DFT results

Within LDA (VWN), monoclinic C₆H₃Cl₃ (C2/c) (remark: doubtful) is found to have an electron effective mass of 4.38 m0.
cubic CaTiF₆ (Fm3̄m) ((001) biaxial strain, ε = +2%) was studied in r2SCAN (remark: doubtful), where its electron effective mass equals 5.48 m0.
orthorhombic C₂N₂Te (Cmce) was studied in r2SCAN+D3(BJ), where its electron effective mass equals 1.32 m0.
Within PBEsol, rhombohedral RbRhS₂ (R3m) is found to have an electron effective mass of 0.42 m0.
α-cristobalite SiO2 (P41212) was studied in rSCAN, where its electron effective mass equals 0.53 m0. Experimentally, SiO2 (amorphous) has an electron mass of 0.5 m_e (film, tunnelling effective mass, thermally grown thin oxide, Fowler-Nordheim tunnelling).
trigonal Li₂AgF₃ (P3̄m1) was studied in LDA, where its electron effective mass equals 1.10 m0.
Within LAK, tetragonal Ca₃Sc₂O₆ (I4/mmm) (at the lattice parameters of Ca₃Al₂O₆) is found to have an electron effective mass of 0.72 m0.
monoclinic C₂₈H₂₂O₂S₄ (P2₁/c) (at a pressure of 0.5 GPa) was studied in SCC-DFTB+LJ (tight binding), where its electron effective mass equals 5.92 m0.
SrCa2MoN4 (Pmn21) was studied in r2SCAN (remark: doubtful), where its electron effective mass equals 1.39 m0.
ZnN6 (C2) (-3% biaxial strain in the (001) plane) was studied in optPBE-vdW (remark: doubtful), where its electron effective mass equals 1.55 m0.
Within PBEsol, trigonal Mg₄Zn₂S₃Te₃ (P3m1) (at a pressure of 3 GPa) is found to have an electron effective mass of 0.21 m0.
Within r2SCAN, rhombohedral PdSnF₆ (R3̄m) is found to have an electron effective mass of 0.57 m0.
Within r2SCAN+D3(BJ), cinnabar (HgS) (remark: doubtful) is found to have an electron effective mass of 0.59 m0. As measured, HgS (zinc blende, F-43m) has an electron mass of 0.05 m_e.
Within PBEsol, alpha-Mg₂C₃ is found to have an electron effective mass of 0.45 m0.
Within LDA, orthorhombic C₇BrF₄N (Pna2₁) is found to have an electron effective mass of 2.38 m0.
monoclinic Ta₂SnO₆ (C2/m) was studied in TM, where its electron effective mass equals 0.96 m0.
tetragonal SrCuSBr (P4/nmm) was studied in r2SCAN, where its electron effective mass equals 0.36 m0.
Within r2SCAN, B4BiAsSb2 (Amm2) is found to have an electron effective mass of 0.27 m0.
TlVF8 (Amm2) (+1% uniaxial strain along [001]) was studied in HSE06, where its electron effective mass equals 0.55 m0.
cubic Ba₂FeH₆ (Fm3̄m) was studied in PBEsol (remark: doubtful), where its electron effective mass equals 1.19 m0.
monoclinic CaSeF (C2/m) was studied in PBEsol+D3 (remark: doubtful), where its electron effective mass equals 0.69 m0.
rhombohedral Li₄CuCl₅ (R3m) was studied in vdW-DF-C09, where its electron effective mass equals 0.48 m0.
Within PBEsol, trigonal ZnBeSeTe (P3m1) is found to have an electron effective mass of 0.16 m0.
Within vdW-DF-cx, tetragonal Cs₃AlF₆ (I4/mmm) is found to have an electron effective mass of 0.44 m0.